{"formula": "InGaZnO4", "sg": "P2/m", "case": "point defect N_O, cation-ordered cell, O site with 2 Ga + 2 Zn neighbours and average bond length 2.03 Å, M = 1 μB at charge 0, M = 0 μB at charge -1", "xc": "r²SCAN", "remark": "such energies were too low in their lab check", "vertical electron photoionization energy of the defect in charge state -1 [eV]": 1.29, "vertical emission energy for radiative hole capture at charge state -1 [eV]": 0.50}
{"formula": "monoclinic HfO2", "sg": "P21/c", "case": "P on Hf's site, charge +1, P relaxed off the site, no free-carrier scattering, 1e20 defects/cm³, averaged over directions", "xc": "HSE06 (partly with r²SCAN force constants) + T-matrix and Boltzmann transport", "remark": "the same calculation in r2SCAN missed its lab check on dopants that give free carriers; the defect's scattering is probably a little low; the host's anharmonic force constants fit less well than usual", "lattice thermal conductivity at 300 K with a boundary scattering length of 20 nm [W/m·K]": 4.13, "lattice thermal conductivity at 300 K with a boundary scattering length of 100 nm [W/m·K]": 5.71, "lattice thermal conductivity at 300 K with a boundary scattering length of 1000 nm [W/m·K]": 7.64}